DFT results

With r²SCAN, we obtain for CdBe4S2Se3 (Imm2, no. 44) (+3% [010] uniaxial strain) a strain energy of 5.774 meV atom⁻¹ and a uniaxial stress (+ tensile, − compressive) of 3.354 GPa. Calculations on Cs4CuAg3Po4 (I-42m, no. 121) with HSE yield a calculated energy band gap of 1.00 eV. Calculations on Na2ZnSiSe4 (I-42m, no. 121) with N12 yield a total (electronic + ionic) dielectric constant of 12.0. With MACE-MPA-0 (machine-learned potential), we obtain for CaCuGeH (P4/nmm, no. 129) a cell volume per atom of 16.0 Å3/atom. Calculations on monoclinic AlNbO4 (C2/m) (+2% biaxial strain in the (001) plane) with r²SCAN+D3(BJ)-ATM yield an ε∞ (isotropic average) of 3.920 and an orientationally averaged refractive index in the long-wavelength limit of 1.980. Calculations on KTlO2 (P-3m1, no. 164) with GGA-PBEsol (remark: doubtful) yield an ε∞ (isotropic average) of 4.888, a lattice thermal conductivity (κxx + κyy + κzz)/3 at 300 K of 6.071 W/m-K, an in-plane (⊥ c) lattice thermal conductivity at 300 K of 6.315 W/m-K, a lattice thermal conductivity κL along c at 300 K of 5.583 W/m-K, a directionally averaged lattice thermal conductivity at 300 K without isotope scattering of 6.088 W/m-K and an orientationally averaged refractive index in the long-wavelength limit of 2.211. Calculations on Ge3Sn5 (R3m) with GGA-PBEsol yield a DOS within ~0.2 eV of EF of 0.159 states/eV per atom. With r²SCAN, we obtain for Hf2SnSiO8 (Cmm2, no. 35) (at the lattice parameters of Hf2SnTiO8) (remark: without LO-TO splitting) a top zone-centre optical mode of 753 cm-1. Calculations on B3NP2 (Imm2, no. 44) (-3% [010] uniaxial strain) with PBEsol0 yield a calculated min. direct gap of 2.682 eV. With r²SCAN, we obtain for Ag5In (P-62m) a DOS within ~0.2 eV of EF of 0.263 states/eV per atom. Calculations on YAgTe2 (C2/m, no. 12) with PET-OMAD-S (machine-learned potential) (remark: without LO-TO splitting) yield a top zone-centre optical mode of 179 cm-1. With HSE, we obtain for vacancy-ordered double perovskite Cs2HfBr6 (at the lattice parameters of Cs2HfCl6) an average nearest-neighbour interatomic distance of 2.863 Å and an avg. 1NN shell distance (Br site) of 2.603 Å. Calculations on HfPtSi (F-43m, no. 216) with GLLB-SC yield a direction-averaged hole mass mh (harmonic mean) of 0.414 m_e. With GGA-PBEsol, we obtain for Ga2AlN3 (P3m1, no. 156) (+3% [0001] uniaxial strain) (remark: without LO-TO splitting) a top zone-centre optical mode of 710 cm-1. Calculations on ErAuCu4 (F-43m) (-2.4% biaxial strain in the (001) plane) with CHGNet 0.3.0 (machine-learned potential) yield a strain energy of 5.811 meV atom⁻¹ and a mean in-plane normal stress in the tension-positive convention of -2.559 GPa. Calculations on Zr2N2Se (P6_3/mmc, no. 194) (external pressure of 12 GPa) with r²SCAN (remark: without LO-TO splitting) yield a top zone-centre optical mode of 672 cm-1.